Simulation summary

Q: What does r2SCAN give for CdTe (F-43m) (shear plane (110), shear direction [001], remaining stresses zero)?
A: The E_strain at shear strain γ = 21% is 103.3 meV per atom, the E_strain at shear strain γ = 24.5% is 150.5 meV per atom and the E_strain at shear strain γ = 25.4% is 169.8 meV per atom.

Q: What does r2SCAN give for AlAs (F-43m) (compressive loading in the [100] direction, uniaxial stress state)?
A: The energy increase ΔE over the unstrained state at 12% compressive strain is 71.2 meV per atom, the energy increase ΔE over the unstrained state at 14% compressive strain is 94.2 meV per atom, the energy increase ΔE over the unstrained state at 16% compressive strain is 119.5 meV per atom, the energy increase ΔE over the unstrained state at 18% compressive strain is 147.2 meV per atom, the energy increase ΔE over the unstrained state at 20% compressive strain is 177.0 meV per atom and the energy increase ΔE over the unstrained state at 22% compressive strain is 208.8 meV per atom.

Q: What does r2SCAN give for CoAl (Pm-3m) (strained along the (100) plane normal, no lateral cell relaxation) (remark: run without spin, though a magnetic state lies lower at the highest stress; past the first instability in r2SCAN)?
A: The elastic strain energy per atom under a tensile strain of 66% is 1519.4 meV per atom and the elastic strain energy per atom under a tensile strain of 69% is 1604.4 meV per atom.

Task: estimate the r2SCAN result for TaSi2 (P6222) (C40-type, [0001] tensile loading, transverse and shear stresses relaxed) (remark: past the first instability in r2SCAN).
Answer: elastic strain energy per atom under a tensile strain of 17.5% 362.6 meV per atom, elastic strain energy per atom under a tensile strain of 20% 443.1 meV per atom, elastic strain energy per atom under a tensile strain of 22.5% 523.2 meV per atom and elastic strain energy per atom under a tensile strain of 25% 601.1 meV per atom

Q: What does r2SCAN give for Ti2AlC (P63/mmc) (Mₙ₊₁AXₙ structure, (0001) plane sheared along [1-100], remaining stresses relaxed to zero)?
A: The E_strain at shear strain γ = 1.4% is 1.0 meV per atom, the E_strain at shear strain γ = 3.5% is 6.3 meV per atom, the E_strain at shear strain γ = 7% is 24.2 meV per atom, the E_strain at shear strain γ = 8.8% is 36.8 meV per atom, the E_strain at shear strain γ = 10.5% is 51.0 meV per atom and the E_strain at shear strain γ = 11.5% is 59.6 meV per atom.

Task: estimate the r2SCAN result for ordered Si-for-As substitution (1 per 8 As sites) in GaAs (F-43m) (neutral Ga8As7Si supercell, space group F-43m, (111)[11-2] shear, all other stress components relaxed).
Answer: E_strain at shear strain γ = 21% 84.5 meV per atom, E_strain at shear strain γ = 24.5% 111.8 meV per atom, E_strain at shear strain γ = 28% 141.5 meV per atom, E_strain at shear strain γ = 31.5% 172.9 meV per atom, E_strain at shear strain γ = 35% 205.2 meV per atom and E_strain at shear strain γ = 38.5% 237.9 meV per atom

Q: What does PBEsol give for Co (Fm-3m) (shear plane (111), shear direction [11-2], remaining stresses zero)?
A: The E_strain at shear strain γ = 1.4% is 0.6 meV per atom, the E_strain at shear strain γ = 3.5% is 3.4 meV per atom and the E_strain at shear strain γ = 7% is 12.1 meV per atom.

Task: estimate the r2SCAN result for NbAl3 (I4/mmm) (D022 structure, [001] tensile loading, all other stress components relaxed to zero) (remark: past the first instability in r2SCAN).
Answer: elastic strain energy per atom under a tensile strain of 17.5% 311.1 meV per atom, elastic strain energy per atom under a tensile strain of 20% 385.8 meV per atom, elastic strain energy per atom under a tensile strain of 22.5% 462.7 meV per atom, elastic strain energy per atom under a tensile strain of 25% 540.5 meV per atom, elastic strain energy per atom under a tensile strain of 27.5% 618.1 meV per atom and elastic strain energy per atom under a tensile strain of 30% 694.4 meV per atom